First-principles data

- Si vacancy on Si-terminated W5Si3-type W5Si3(101), most stable rearrangement of the surface atoms found with 1×1 periodicity: RPBE (remark: the same calculation in r2SCAN missed its lab check on pure metals' adatoms; a lower form of the defect may exist; uses lower magnetic states in which it wasn't relaxed) barrier height for migration along the [-1-11] direction 1.75 eV, E_f + Em, diffusion ∥ [-1-11], stoichiometric, 300 °C 2.25 eV
- α-aluminium oxide, interstitial Co (Co_i) diffusion, path: the lowest for long-range travel within one plane, charge +1: PBEsol (remark: not checked against measurements) migration barrier 2.86 eV, activation volume for migration (positive when the barrier increases with pressure) 5.4 Å^3
- diamond-cubic germanium in Fd-3m, interstitial As (As_i) diffusion, path: the lowest for long-range travel, charge +1: r2SCAN migration barrier 0.21 eV
- fcc copper, migration of the Ta_Cu–V_Cu pair, path: the lowest for long-range travel: RPBE migration barrier 0.73 eV
- monoclinic gallia, interstitial Sn (Sn_i) diffusion, path: the lowest for long-range travel along one line, charge +2: HSE06 (remark: not checked against measurements) migration barrier 1.11 eV
- WN in Pm-3m, Mo migration by the interstitial mechanism: r2SCAN (remark: not checked against measurements; a lower path may be missing) activation energy for migration in three dimensions 5.50 eV, transition-state solution energy of Mo, highest saddle, vs. elemental bulk Mo 5.90 eV
- α-gallium mononitride, migration of the As_N–V_N pair, path: the lowest for long-range travel, charge +1: r2SCAN (remark: not checked against measurements) migration barrier 4.40 eV
- Zr2Si in I4/mcm, Si vacancy: RPBE (remark: the same calculation in r2SCAN missed its lab check on diffusion in compounds) migration energy Em (∥ c) 1.52 eV, defect formation energy plus migration barrier along the c axis, stoichiometric crystal at 300 °C 3.82 eV
- Ru adatom on Ru/Si-terminated Pnma Ru2Si(010), surface reconstruction not considered: PBEsol (remark: the same calculation in r2SCAN missed its lab check on pure metals' adatoms; its lowest form is Ru on Si's site plus Si adatom; this ideal face wouldn't be stable in equilibrium) barrier height for migration along the [100] direction 0.76 eV, E_f + Em, diffusion ∥ [100], stoichiometric, 300 °C 2.06 eV, relative saddle energy (path ∥ [100], unreconstructed defect taken as zero) 0.51 eV, hopping barrier across [100] 0.99 eV, total activation energy of diffusion (E_form + E_mig), direction perpendicular to [100], stoichiometric crystal at 300 °C 2.30 eV, saddle-point energy Esp for jumps transverse to [100], measured from the unreconstructed defect 0.75 eV
- the Ta adatom on Si/Ta-terminated CuAl2-type Ta2Si(101), ideal cut, lowest-energy termination: r2SCAN (remark: this method missed its lab check on pure metals' adatoms; its lowest form is Ta on Si's site plus Si adatom; a lower path may exist; this ideal face wouldn't be stable in equilibrium) hopping barrier across [-1-11] 2.76 eV, total activation energy of diffusion (E_form + E_mig), direction perpendicular to [-1-11], stoichiometric crystal at 300 °C 3.07 eV, migration energy perpendicular to [-1-11] referenced to the lowest metastable state on the path 2.51 eV
- bromellite (beryllium monoxide), interstitial Cl (Cl_i) diffusion, path: the lowest for long-range travel, charge -1: r2SCAN (remark: not checked against measurements) migration barrier 2.06 eV
- W2C (tungsten hemicarbide) in P-31m, interstitial Ti (Ti_i) diffusion: PBEsol on r2SCAN geometries (remark: not checked against measurements) activation energy for migration in three dimensions 1.44 eV, transition-state solution energy of Ti, highest saddle, vs. elemental bulk Ti 5.55 eV
- TiC (titanium(IV) carbide) in Fm-3m, Si diffusion by exchange with a vacancy, substitutional on the Ti site, paired with V_Ti: PBEsol on r2SCAN geometries (remark: not checked against measurements; an upper bound; a lower path may be missing; activation energies built on it missed their lab check) activation energy for migration in three dimensions 4.97 eV, highest transition-state energy among the impurity hops, referenced to the ground-state impurity–vacancy complex 4.02 eV
- rutile SnO2 in P42/mnm, Cl migration by the interstitial mechanism, path: the lowest for long-range travel along one line, charge +1: HSE06 (remark: not checked against measurements) migration barrier 0.62 eV
- diffusion of the Ni vacancy along the (110) twin boundary in MnP-type NiSi: PBEsol (remark: not checked against measurements) migration activation energy Ea,m parallel to [001] 1.80 eV, migration activation energy Ea,m parallel to [1-10] 1.80 eV, lowest-direction migration energy relative to bulk -0.22 eV, migration barrier in the easiest direction minus the bulk's, plus the segregation energy -0.60 eV
- Zr adatom on Al-terminated D023 Al3Zr(103), lowest-energy termination, no surface reconstruction: PBEsol (remark: the same calculation in r2SCAN missed its lab check on pure metals' adatoms; its lowest form is Zr on Al's site plus Al adatom; a lower form of the defect may exist; uses lower magnetic states in which it wasn't relaxed; this ideal face wouldn't be stable in equilibrium) barrier height for migration along the [010] direction 1.27 eV, E_f + Em, diffusion ∥ [010], stoichiometric, 300 °C 2.30 eV, relative saddle energy (path ∥ [010], unreconstructed defect taken as zero) 1.12 eV
- TaSi2 in P6222, Si migration by the vacancy mechanism, self-diffusion: optB86b-vdW on r2SCAN geometries (remark: not checked against measurements; activation energies built on it missed their lab check) Em in the (001) plane 0.68 eV, upper bound on the barrier to 3D long-range migration, Em 0.79 eV
- zinc-blende ZnS in F-43m, interstitial O (O_i) diffusion, path: the lowest for long-range travel, charge -2: HSE06 (remark: not checked against measurements) migration barrier 1.80 eV, activation volume for migration (positive when the barrier increases with pressure) -9.4 Å^3, strain derivative of the migration barrier for biaxial strain in the (001) plane (tensile positive), minimum over orientations 14 meV/%, highest slope of migration energy vs. tensile biaxial strain in the (001) plane among hop orientations 48 meV/%, lowest (signed) strain coefficient of the migration energy among orientations, under uniaxial tension along [110] -25 meV/%, largest (most positive) strain coefficient of the migration energy among orientations, under uniaxial tension along [110] 73 meV/%
- OsSi (osmium monosilicide) in Pm-3m, Os–vacancy pair on the Si sublattice: PBEsol (remark: the same calculation in r2SCAN missed its lab check on diffusion in compounds; uses lower magnetic states in which it wasn't relaxed) migration barrier 1.68 eV, Q (formation plus migration), stoichiometric crystal at 300 °C 6.54 eV
- Ru2Al3 in I4/mmm, Ru vacancy: r2SCAN (remark: this method missed its lab check on diffusion in compounds; a lower path may exist; uses lower magnetic states in which it wasn't relaxed) migration energy Em (∥ c) 6.62 eV, defect formation energy plus migration barrier along the c axis, stoichiometric crystal at 300 °C 8.71 eV
- α-quartz silicon(IV) oxide in P3221, interstitial H (H_i) diffusion, path: the lowest for long-range travel along one line, charge +1: HSE06 (remark: not checked against measurements) migration barrier 0.43 eV, activation volume for migration (positive when the barrier increases with pressure) -2.2 Å^3, strain derivative of the migration barrier for biaxial strain in the (001) plane (tensile positive) 11 meV/%, lowest (signed) strain coefficient of the migration energy among orientations, under uniaxial tension along [100] -35 meV/%, largest (most positive) strain coefficient of the migration energy among orientations, under uniaxial tension along [100] 27 meV/%
- diffusion of the interstitial O in bulk Al3Sc: r2SCAN (remark: this method missed its lab check) migration energy 0.59 eV
- MoSi2 (moly disilicide) in I4/mmm, Ta diffusion by exchange with a vacancy, substitutional on the Mo site, paired with V_Mo: RPBE on r2SCAN geometries (remark: not checked against measurements; a structure wasn't relaxed in its final electronic state; an upper bound; activation energies built on it missed their lab check) Em in the (001) plane 5.89 eV, upper bound on the barrier to 3D long-range migration, Em 8.78 eV, highest transition-state energy among the impurity hops, referenced to the ground-state impurity–vacancy complex 5.45 eV
- sinoite (disilicon dinitride oxide), interstitial Li (Li_i) diffusion, path: the lowest for long-range travel along one line, charge +1: HSE06 (remark: not checked against measurements) migration barrier 0.10 eV, activation volume for migration (positive when the barrier increases with pressure) 5.1 Å^3, strain derivative of the migration barrier for biaxial strain in the (001) plane (tensile positive) -63 meV/%, strain coefficient of the migration energy under uniaxial tension along [100] 13 meV/%
- PtAl2 in Fm-3m, Pt-Al divacancy: RPBE (remark: the same calculation in r2SCAN missed its lab check on diffusion in compounds) migration barrier 1.10 eV, Q (formation plus migration), stoichiometric crystal at 300 °C 4.20 eV
- V2N (divanadium nitride) in P-31m, Cu diffusion by exchange with a vacancy, on the V sublattice, in a pair with one V vacancy: RPBE on r2SCAN geometries (remark: not checked against measurements; activation energies built on it missed their lab check) Em in the (001) plane 2.65 eV, upper bound on the barrier to 3D long-range migration, Em 2.71 eV, highest transition-state energy among the impurity hops, referenced to the ground-state impurity–vacancy complex 0.71 eV
- intergranular diffusion of Al_i along the (112)[1-10] symmetric tilt CSL boundary (Σ = 3) in the CsCl-type phase of RuAl: r2SCAN (remark: not checked against measurements) migration activation energy Ea,m parallel to [1-10] 0.41 eV, migration activation energy Ea,m parallel to [11-1] 0.89 eV
- MoN (molybdenum mononitride) in Pnma, interstitial W (W_i) diffusion, lattice constants b < c < a: optB86b-vdW on r2SCAN geometries (remark: not checked against measurements; the perfect host can distort, which makes this less sure) energy barrier for migration parallel to [010] 2.45 eV, activation energy for migration in three dimensions 2.62 eV, transition-state solution energy of W, highest saddle, vs. elemental bulk W 11.06 eV, ΔE (true interstitial − most stable form, on a host atom's site) 0.29 eV, migration barrier for purely interstitial diffusion, without occupying a host lattice site 2.59 eV
- vacancy left by removing one Al atom from the Al/Hf-terminated (001) surface of CrB-type HfAl, surface reconstruction not considered: PBEsol (remark: the same calculation in r2SCAN missed its lab check on pure metals' adatoms; this ideal face wouldn't be stable in equilibrium) barrier height for migration along the [100] direction 0.72 eV, E_f + Em, diffusion ∥ [100], stoichiometric, 300 °C 1.55 eV
- self-adsorbed W atom on the (111) plane of body-centred cubic W, larger supercell (135 sites), unreconstructed surface: PBEsol (remark: the same calculation in r2SCAN missed its lab check; this ideal face wouldn't be stable in equilibrium) migration barrier 2.57 eV
- Si vacancy on Mo/Si-terminated A15 Mo3Si(100), lowest-energy termination, no surface reconstruction: PBEsol (remark: the same calculation in r2SCAN missed its lab check on pure metals' adatoms; a lower path may exist) energy barrier to surface migration in the faster of two mutually perpendicular directions 2.70 eV, activation energy of diffusion, formation plus migration (along the faster of two perpendicular surface axes, stoichiometric crystal at 300 °C) 5.63 eV, hopping barrier in the slower of two perpendicular in-plane directions 4.18 eV, activation energy of diffusion, formation plus migration (along the slower of two perpendicular surface axes, stoichiometric crystal at 300 °C) 7.12 eV
- CuAu-I ordered InGaAs2 in P-4m2, interstitial Hf (Hf_i) diffusion, an ordered alloy, path: the lowest for long-range travel within one plane, charge +2: PBEsol (remark: not checked against measurements) migration barrier 0.94 eV